anti-CdI2-type Ti2O [P-3m1] by DFT (r2SCAN) -> plasma frequency along the a axis 3.2 eV, c-axis plasma frequency 4.8 eV
TmPdIn [P-62m] by DFT (r2SCAN) -> electron-phonon resistivity at 300 K 45 micro-ohm cm
PdPt4S8 [R-3m] by DFT (r2SCAN) -> vibrational Helmholtz free energy at 50 K 41 meV per atom, vibrational Helmholtz free energy at 100 K 37 meV per atom, vibrational Helmholtz free energy at 200 K 22 meV per atom, vibrational Helmholtz free energy at 298 K -3 meV per atom, vibrational Helmholtz free energy at 600 K -121 meV per atom, vibrational Helmholtz free energy at 1000 K -336 meV per atom
Ba2ZnSe3 [Pnma] by r²SCAN and r²SCAN+rVV10 -> ε_s 12